Computed values

Sc₂InAl₃Mg₃O₁₂ (space group Cm), (001) biaxial strain, ε∥ = +1.5%, ε⊥ = 0 by GGA-PBEsol (remark: doubtful) => hole conductivity effective mass (directional harmonic mean) 2.366 m_e
Cs₂LiBiBr₆ (space group Fm3̄m), +1% uniaxial deformation along [111] by LDA (VWN) => hole conductivity effective mass (directional harmonic mean) 1.457 m_e
Zn₂HfGeO₆ (space group R3) by DFT-LDA => hole conductivity effective mass (directional harmonic mean) 3.671 m_e
Mg₂CdZn₅Se₈ (space group R3m) by GGA-PBE => hole conductivity effective mass (directional harmonic mean) 0.433 m_e
SnZnSeTe (space group P3m1) by WC (remark: doubtful: the gap is so narrow that the bands may be inverted) => hole conductivity effective mass (directional harmonic mean) 0.428 m_e
WMo₂S₆, sheet, in-plane strain: +3.6%, biaxial by GFN1-xTB (tight binding) => hole conductivity effective mass (directional harmonic mean) 0.997 m_e, elastic strain energy 27.20 meV per atom, mean in-plane stress (σxx + σyy)/2 (negative in compression) 3.711 N/m
YScLa₂O₆ (space group P3̄m1) by GGA-PBEsol (remark: doubtful) => hole conductivity effective mass (directional harmonic mean) 2.930 m_e
Ge₄N₄OS (space group Cm), -1% uniaxial deformation along [010] by PBE+D3 => hole conductivity effective mass (directional harmonic mean) 2.100 m_e
MgHgZnTe₃ (space group C222) by GGA-PBEsol => hole conductivity effective mass (directional harmonic mean) 0.167 m_e, configurational energy (Imm2 ordering taken as zero) -0.331 meV per atom
xanthoconite silver orthothioarsenite, -1% uniaxial deformation along [001] by PBE+D3 (remark: doubtful) => hole conductivity effective mass (directional harmonic mean) 1.329 m_e
GeInSb₃S₇ (space group P3m1), constrained to the GeBiSb₃S₇ lattice by DFT-LDA => hole conductivity effective mass (directional harmonic mean) 1.475 m_e
Sn₃PtSe₈ (space group C2/m), ε_biax = +1% in the (001) plane by rev-vdW-DF2 => hole conductivity effective mass (directional harmonic mean) 0.301 m_e, elastic strain energy 1.122 meV per atom, avg. in-plane stress (+ = tension) 0.732 GPa